Relaxed structures from a DFT study of the Ga vacancy at the Ga core of the perfect 60° dislocation in GaAs (F-43m)

They can include metastable forms and reference structures, such as a clean host or a free molecule. Learned potentials proposed many of the starting structures, and made any amorphous part.

The defect in the dipole's cell (As288Ga287, charge -1), relaxed in r2SCAN:
575
Lattice="18.9511 -19.7375 -0.8986 22.6495 19.7375 0.508 0 0 16.0337" pbc="T T T"
As 24.902 -0.398 -0.182
Ga 27.181 0.473 -0.068
As 23.028 -3.696 0.015
Ga 18.34 -2.879 0.001
Ga 25.333 -2.841 0.035
Ga 23.185 -6.158 0.144
As 16.102 -3.753 0.086
As 20.641 -16.859 0.208
Ga 23.023 -16.023 0.205
As 23.188 -13.556 0.235
As 25.605 -10.272 0.232
Ga 20.928 -9.446 0.222
As 20.878 -6.986 0.163
As 27.953 -6.918 0.211
Ga 16.266 -6.194 0.223
As 30.297 -3.439 0.226
Ga 16.116 -16.032 0.267
As 16.272 -13.578 0.323
Ga 25.553 -12.762 0.252
Ga 18.577 -12.737 0.263
As 18.623 -10.282 0.265
Ga 27.951 -9.433 0.273
Ga 30.289 -5.981 0.281
Ga 14.06 -9.484 0.383
As 14.009 -7.06 0.388
Ga 11.644 -3.017 0.417
As 11.139 -0.642 0.386
As 11.776 -10.297 0.506
Ga 32.804 -2.784 0.501
Ga 9.471 -6.369 0.62
As 7.159 -7.049 0.723
As 9.47 -3.986 0.744
As 40.417 -0.437 0.663
As 33.45 -0.338 0.684
Ga 35.901 0.455 0.689
As 36.447 2.877 0.833
Ga 5.166 -2.856 0.875
Ga 31.998 3.937 0.923
Ga 34.418 7.03 0.948
Ga 1.192 0.443 1.047
As 32.111 6.334 1.046
As 5.707 -0.439 1.071
Ga 8.135 0.332 1.067
As 8.822 2.744 1.138
As 29.931 2.777 1.055
Ga 27.569 7.073 1.244
Ga 29.81 10.28 1.161
Ga 11.361 3.452 1.267
As 11.316 6.003 1.252
As 25.319 6.181 1.349
Ga 13.653 6.923 1.329
As 13.656 9.444 1.278
As 27.52 9.495 1.26
Ga 16.001 10.27 1.349
Ga 22.976 10.277 1.35
Ga 25.33 13.586 1.338
Ga 25.476 3.728 1.405
As 18.409 6.15 1.41
Ga 20.718 6.977 1.404
As 20.67 9.441 1.376
As 23.026 12.736 1.378
As 16.059 12.759 1.354
Ga 18.419 13.554 1.397
As 25.499 16.04 1.418
As 14.449 -0.543 1.548
As 16.258 2.834 1.467
As 23.228 2.858 1.512
Ga 18.564 3.683 1.497
As 18.611 16.021 1.458
Ga 20.987 16.862 1.465
Ga 16.682 0.384 1.674
As 21.38 -0.437 1.761
Ga 23.646 0.413 1.753
As 28.704 -0.142 1.858
As 19.525 -3.714 2.027
Ga 21.803 -2.878 1.99
As 26.616 -3.638 2.065
Ga 14.933 -2.93 2.073
Ga 28.904 -2.591 2.123
Ga 19.532 -16.02 2.22
Ga 22.037 -12.73 2.24
As 22.091 -10.266 2.228
Ga 24.422 -9.445 2.225
As 17.421 -7.011 2.227
As 24.391 -6.972 2.163
Ga 19.7 -6.167 2.159
Ga 26.715 -6.111 2.188
As 17.193 -16.882 2.257
As 19.706 -13.562 2.26
Ga 15.176 -12.725 2.341
As 29.116 -10.316 2.296
Ga 17.481 -9.457 2.274
As 31.468 -6.888 2.313
As 15.196 -10.291 2.372
Ga 12.866 -6.268 2.41
As 12.749 -3.854 2.399
Ga 10.629 -9.53 2.533
Ga 33.844 -6.126 2.453
As 33.996 -3.638 2.503
As 10.609 -7.129 2.595
Ga 36.432 -2.867 2.566
As 36.951 -0.432 2.684
Ga 39.342 0.423 2.675
Ga 32.943 0.817 2.734
Ga 6.071 -6.208 2.752
Ga 8.458 -3.095 2.791
As 6.156 -3.776 2.853
As 33.108 3.184 2.946
Ga 35.443 3.807 2.852
As 35.53 6.225 2.936
As 2.266 -0.415 3.044
Ga 28.829 3.767 3.002
As 9.047 -0.728 3.094
Ga 4.646 0.438 3.074
As 5.202 2.865 3.106
Ga 7.653 3.622 3.137
Ga 30.969 7.094 3.068
As 30.958 9.501 3.139
As 7.759 6.114 3.162
As 28.727 6.212 3.189
Ga 10.139 6.893 3.235
As 12.671 2.705 3.311
As 24.114 9.451 3.346
Ga 12.486 10.322 3.261
Ga 26.394 10.304 3.277
As 26.423 12.741 3.327
Ga 13.149 0.234 3.431
As 26.624 2.883 3.403
Ga 14.993 3.635 3.428
As 14.881 6.121 3.358
As 21.888 6.156 3.413
Ga 17.21 6.964 3.4
Ga 24.17 6.997 3.354
As 17.179 9.442 3.363
Ga 19.509 10.26 3.38
As 19.569 12.727 3.397
Ga 21.898 13.561 3.392
Ga 24.427 16.888 3.438
As 19.775 2.857 3.526
Ga 22.055 3.697 3.493
As 22.091 16.021 3.458
Ga 27.142 0.446 3.607
As 17.907 -0.444 3.726
Ga 20.172 0.409 3.721
As 24.879 -0.423 3.785
As 23.021 -3.705 4.025
Ga 18.34 -2.879 4.009
Ga 25.327 -2.86 4.016
Ga 23.182 -6.166 4.15
As 16.102 -3.753 4.095
As 20.641 -16.859 4.215
Ga 23.023 -16.023 4.213
As 23.188 -13.556 4.243
As 25.606 -10.272 4.239
Ga 20.925 -9.449 4.23
As 20.875 -6.99 4.172
As 27.956 -6.916 4.214
Ga 16.267 -6.193 4.231
As 30.312 -3.439 4.185
Ga 16.11 -16.033 4.27
As 16.268 -13.579 4.331
Ga 25.553 -12.761 4.26
Ga 18.575 -12.739 4.272
As 18.62 -10.284 4.273
Ga 27.952 -9.431 4.28
Ga 30.295 -5.979 4.285
Ga 14.063 -9.48 4.393
As 14.01 -7.057 4.397
Ga 11.643 -3.021 4.424
As 11.138 -0.645 4.392
As 11.779 -10.288 4.516
Ga 32.812 -2.775 4.491
Ga 9.47 -6.374 4.626
As 7.158 -7.056 4.729
As 40.418 -0.437 4.668
Ga 35.903 0.456 4.704
As 9.469 -3.99 4.751
As 33.444 -0.332 4.762
As 36.438 2.877 4.836
Ga 5.166 -2.857 4.883
Ga 34.431 7.043 4.967
As 5.706 -0.439 5.08
Ga 8.134 0.332 5.075
Ga 1.192 0.443 5.053
As 8.822 2.744 5.147
As 29.873 3.095 5.118
Ga 32.093 3.969 5.051
As 32.12 6.359 5.057
Ga 27.582 7.03 5.205
As 27.527 9.463 5.249
Ga 29.809 10.271 5.163
Ga 11.361 3.452 5.276
As 11.316 6.003 5.26
Ga 13.654 6.923 5.338
As 13.656 9.444 5.287
Ga 25.329 13.587 5.346
Ga 25.477 3.722 5.39
As 18.409 6.15 5.418
As 25.322 6.172 5.352
Ga 20.718 6.977 5.411
As 20.67 9.441 5.384
Ga 16.001 10.27 5.358
Ga 22.975 10.275 5.356
As 23.025 12.735 5.387
As 16.059 12.76 5.362
Ga 18.419 13.554 5.403
As 25.499 16.041 5.427
As 16.258 2.834 5.476
As 23.23 2.857 5.511
Ga 18.564 3.683 5.504
As 18.611 16.021 5.462
Ga 20.987 16.862 5.471
As 14.449 -0.542 5.557
Ga 16.681 0.385 5.682
Ga 23.655 0.418 5.735
As 21.387 -0.437 5.763
As 28.269 -0.372 5.79
As 19.524 -3.713 6.036
Ga 21.802 -2.879 5.997
As 26.613 -3.653 6.071
Ga 14.934 -2.929 6.081
Ga 28.963 -2.759 6.14
Ga 30.238 0.915 6.089
Ga 19.53 -16.021 6.226
Ga 22.037 -12.731 6.248
As 22.092 -10.266 6.236
Ga 24.423 -9.448 6.233
As 17.421 -7.011 6.235
As 24.39 -6.974 6.171
Ga 19.7 -6.168 6.168
Ga 26.718 -6.128 6.195
As 17.19 -16.881 6.26
As 19.706 -13.563 6.268
As 29.117 -10.316 6.303
Ga 17.481 -9.457 6.283
As 31.472 -6.888 6.319
Ga 15.176 -12.726 6.352
As 15.197 -10.292 6.381
Ga 12.868 -6.264 6.42
As 12.75 -3.851 6.408
Ga 10.633 -9.522 6.545
Ga 33.846 -6.12 6.461
As 33.997 -3.631 6.504
As 10.611 -7.123 6.604
Ga 36.433 -2.868 6.57
As 36.955 -0.435 6.692
Ga 39.342 0.423 6.678
Ga 6.071 -6.212 6.757
Ga 8.459 -3.096 6.798
Ga 32.528 0.752 6.827
As 6.155 -3.778 6.861
Ga 35.456 3.796 6.872
As 35.535 6.217 6.949
As 33.17 3.092 6.997
As 9.048 -0.728 7.101
As 2.265 -0.414 7.051
Ga 4.645 0.438 7.082
As 5.202 2.865 7.113
Ga 7.653 3.622 7.145
Ga 30.988 7.112 7.09
As 30.96 9.515 7.149
Ga 28.759 3.893 7.152
As 7.759 6.114 7.17
As 28.714 6.302 7.221
Ga 10.14 6.893 7.243
As 12.672 2.706 7.319
Ga 12.487 10.321 7.271
Ga 26.4 10.288 7.27
As 26.425 12.73 7.328
Ga 13.15 0.234 7.44
As 26.599 2.901 7.429
Ga 14.995 3.635 7.437
As 14.881 6.121 7.366
As 21.89 6.154 7.419
Ga 17.211 6.963 7.409
Ga 24.173 6.994 7.36
As 17.18 9.442 7.371
As 24.115 9.447 7.35
Ga 19.51 10.26 7.388
As 19.568 12.728 7.405
Ga 21.898 13.561 7.4
Ga 24.426 16.89 7.445
As 19.778 2.856 7.533
Ga 22.057 3.696 7.5
As 22.091 16.021 7.465
As 17.911 -0.444 7.733
Ga 20.177 0.409 7.726
Ga 27.059 0.485 7.745
As 24.832 -0.434 7.803
As 23.022 -3.706 8.033
Ga 18.341 -2.879 8.018
Ga 25.332 -2.869 8.032
As 16.103 -3.751 8.104
As 20.64 -16.859 8.222
Ga 23.022 -16.023 8.22
As 25.607 -10.272 8.248
Ga 20.927 -9.449 8.239
As 20.875 -6.989 8.18
As 27.958 -6.918 8.226
Ga 16.268 -6.192 8.239
Ga 23.183 -6.168 8.159
As 30.336 -3.438 8.22
Ga 16.118 -16.035 8.282
As 16.272 -13.58 8.341
As 23.188 -13.556 8.251
Ga 25.553 -12.762 8.268
Ga 18.576 -12.739 8.28
As 18.622 -10.283 8.282
Ga 27.954 -9.435 8.289
Ga 30.301 -5.99 8.296
Ga 14.065 -9.478 8.402
As 14.011 -7.056 8.406
Ga 11.644 -3.018 8.433
As 11.138 -0.643 8.403
As 11.782 -10.287 8.526
Ga 32.864 -2.743 8.512
Ga 9.471 -6.37 8.636
As 7.159 -7.051 8.739
As 40.417 -0.436 8.674
Ga 35.902 0.446 8.711
As 9.469 -3.987 8.761
As 33.5 -0.321 8.753
Ga 5.165 -2.857 8.89
As 36.457 2.869 8.852
Ga 32.126 3.973 9.03
Ga 34.437 7.045 8.977
As 5.705 -0.439 9.088
Ga 8.133 0.332 9.083
Ga 1.19 0.443 9.06
As 32.125 6.362 9.074
As 8.822 2.745 9.155
As 29.892 3.114 9.157
Ga 27.563 7.069 9.246
Ga 29.81 10.278 9.176
Ga 11.361 3.452 9.284
As 11.316 6.003 9.269
Ga 13.654 6.923 9.347
As 13.657 9.444 9.295
As 27.52 9.492 9.267
Ga 25.33 13.584 9.348
Ga 25.459 3.729 9.433
As 18.411 6.15 9.426
As 25.317 6.178 9.367
Ga 20.72 6.976 9.42
As 20.671 9.44 9.392
Ga 16.001 10.271 9.366
Ga 22.978 10.274 9.363
As 23.026 12.734 9.393
As 16.06 12.761 9.369
Ga 18.42 13.556 9.411
As 25.498 16.038 9.432
As 16.262 2.835 9.484
As 23.219 2.856 9.528
Ga 18.569 3.683 9.514
As 18.612 16.022 9.469
Ga 20.987 16.863 9.478
As 14.453 -0.54 9.566
Ga 16.687 0.386 9.692
As 21.376 -0.44 9.779
As 28.275 -0.353 9.826
Ga 23.637 0.417 9.769
As 19.525 -3.714 10.044
Ga 21.804 -2.88 10.009
As 26.61 -3.652 10.088
Ga 14.935 -2.927 10.09
Ga 30.266 0.915 10.093
Ga 19.535 -16.02 10.236
As 22.093 -10.265 10.245
Ga 24.424 -9.447 10.242
As 17.422 -7.011 10.244
As 24.391 -6.973 10.18
Ga 19.701 -6.168 10.177
Ga 26.72 -6.13 10.207
Ga 28.955 -2.76 10.153
As 17.201 -16.882 10.271
As 19.708 -13.562 10.277
Ga 22.039 -12.73 10.256
As 29.118 -10.316 10.313
Ga 17.482 -9.456 10.291
As 31.474 -6.888 10.331
Ga 15.177 -12.727 10.36
As 15.198 -10.292 10.39
Ga 12.869 -6.263 10.428
As 12.751 -3.849 10.416
Ga 33.851 -6.122 10.471
As 34.011 -3.637 10.522
Ga 10.635 -9.519 10.553
As 10.612 -7.12 10.613
Ga 36.444 -2.864 10.583
As 36.969 -0.433 10.699
Ga 39.347 0.422 10.69
Ga 6.071 -6.207 10.767
Ga 8.458 -3.094 10.807
Ga 32.567 0.734 10.801
As 6.155 -3.774 10.869
Ga 35.456 3.792 10.876
As 33.169 3.089 10.994
As 35.537 6.215 10.958
As 9.046 -0.726 11.11
As 2.262 -0.415 11.06
Ga 4.643 0.437 11.09
As 5.2 2.865 11.122
Ga 30.99 7.116 11.105
Ga 7.652 3.622 11.153
Ga 28.763 3.901 11.197
As 7.759 6.114 11.179
As 28.713 6.312 11.235
As 30.961 9.519 11.159
As 12.672 2.707 11.327
Ga 10.14 6.893 11.252
Ga 12.488 10.32 11.279
Ga 26.392 10.307 11.287
As 26.422 12.744 11.339
Ga 13.151 0.236 11.447
Ga 14.996 3.635 11.444
As 14.882 6.122 11.374
As 21.888 6.155 11.431
Ga 17.212 6.965 11.417
Ga 24.169 6.996 11.379
As 17.18 9.444 11.379
As 24.113 9.45 11.361
Ga 19.511 10.262 11.396
As 19.569 12.73 11.413
Ga 21.898 13.563 11.408
As 19.78 2.857 11.547
As 26.601 2.909 11.453
Ga 22.06 3.696 11.524
As 22.089 16.023 11.474
Ga 24.426 16.887 11.453
As 17.914 -0.442 11.746
Ga 20.18 0.41 11.748
As 24.84 -0.429 11.822
Ga 27.066 0.497 11.801
As 23.023 -3.703 12.044
Ga 18.342 -2.877 12.027
As 16.104 -3.75 12.112
Ga 25.333 -2.864 12.055
As 20.641 -16.859 12.234
Ga 23.022 -16.023 12.231
Ga 20.928 -9.448 12.247
As 20.876 -6.988 12.189
As 27.958 -6.915 12.237
Ga 16.268 -6.191 12.248
Ga 23.184 -6.165 12.169
As 30.336 -3.432 12.228
Ga 16.121 -16.035 12.287
As 16.274 -13.58 12.349
As 23.188 -13.556 12.26
Ga 25.554 -12.762 12.277
Ga 18.578 -12.738 12.289
As 18.623 -10.282 12.291
As 25.607 -10.271 12.257
Ga 27.954 -9.433 12.299
Ga 30.3 -5.985 12.305
Ga 14.066 -9.477 12.409
As 14.012 -7.055 12.414
Ga 11.644 -3.017 12.441
As 11.138 -0.642 12.407
As 11.783 -10.285 12.533
Ga 32.865 -2.738 12.517
Ga 9.472 -6.368 12.645
As 7.159 -7.046 12.747
As 40.416 -0.436 12.689
Ga 35.902 0.443 12.71
As 9.469 -3.985 12.768
As 33.503 -0.319 12.757
Ga 5.165 -2.856 12.899
As 36.463 2.866 12.854
Ga 32.118 3.965 13.026
Ga 34.433 7.045 12.981
As 5.704 -0.439 13.096
Ga 8.132 0.332 13.092
Ga 1.19 0.442 13.072
As 32.125 6.359 13.085
As 8.822 2.744 13.163
As 29.876 3.153 13.203
Ga 29.809 10.283 13.185
Ga 11.361 3.452 13.292
As 11.316 6.003 13.277
Ga 27.557 7.079 13.257
As 13.657 9.444 13.304
As 27.518 9.5 13.274
As 18.41 6.151 13.435
As 25.317 6.178 13.379
Ga 13.654 6.923 13.355
Ga 20.719 6.978 13.431
As 20.67 9.442 13.401
Ga 16.002 10.271 13.375
Ga 22.976 10.278 13.373
As 23.025 12.737 13.402
As 16.06 12.761 13.381
Ga 18.42 13.557 13.422
Ga 25.329 13.587 13.363
As 25.498 16.041 13.442
As 16.259 2.835 13.492
As 23.234 2.859 13.545
Ga 18.565 3.683 13.523
Ga 25.482 3.727 13.479
As 18.611 16.023 13.485
Ga 20.986 16.863 13.491
As 14.451 -0.541 13.573
Ga 16.683 0.386 13.7
As 21.397 -0.431 13.796
Ga 23.669 0.423 13.806
As 28.267 -0.337 13.878
Ga 21.804 -2.874 14.02
As 19.527 -3.711 14.052
As 26.615 -3.642 14.103
Ga 14.935 -2.927 14.098
Ga 19.532 -16.02 14.247
As 24.392 -6.97 14.189
Ga 19.701 -6.165 14.185
Ga 26.719 -6.119 14.217
Ga 28.963 -2.738 14.165
Ga 30.226 0.966 14.183
As 17.193 -16.881 14.283
As 19.708 -13.562 14.286
Ga 22.038 -12.73 14.265
As 22.093 -10.264 14.254
As 29.117 -10.316 14.322
Ga 17.483 -9.455 14.3
Ga 24.424 -9.445 14.251
As 17.423 -7.009 14.252
As 31.47 -6.885 14.342
Ga 15.178 -12.723 14.366
As 15.199 -10.29 14.398
Ga 12.87 -6.261 14.436
As 12.751 -3.848 14.425
Ga 33.846 -6.12 14.48
As 33.996 -3.633 14.537
Ga 10.636 -9.515 14.56
As 10.614 -7.118 14.621
Ga 36.432 -2.867 14.597
As 36.955 -0.433 14.71
Ga 39.342 0.424 14.704
Ga 6.071 -6.208 14.777
Ga 8.459 -3.094 14.816
Ga 32.543 0.763 14.769
As 6.156 -3.775 14.878
Ga 35.465 3.799 14.872
As 33.186 3.097 14.988
As 35.539 6.218 14.961
As 9.048 -0.727 15.118
As 2.265 -0.415 15.07
Ga 4.645 0.438 15.1
As 5.202 2.865 15.131
Ga 30.981 7.127 15.11
Ga 7.653 3.622 15.162
As 7.759 6.114 15.187
As 28.704 6.342 15.244
As 30.965 9.528 15.166
As 12.671 2.706 15.335
Ga 28.822 3.941 15.309
Ga 10.14 6.893 15.26
Ga 12.487 10.323 15.287
Ga 26.395 10.301 15.302
As 14.881 6.122 15.383
As 21.889 6.156 15.439
Ga 17.211 6.964 15.426
Ga 24.17 7.002 15.388
As 17.18 9.442 15.388
As 24.113 9.454 15.37
Ga 19.51 10.261 15.405
As 19.569 12.729 15.423
As 26.423 12.74 15.35
Ga 21.898 13.562 15.418
Ga 13.15 0.235 15.455
As 26.651 2.897 15.468
Ga 14.994 3.635 15.453
Ga 22.056 3.696 15.53
As 22.091 16.022 15.484
Ga 24.427 16.889 15.463
As 19.775 2.857 15.553
As 17.908 -0.444 15.751
Ga 20.173 0.409 15.75
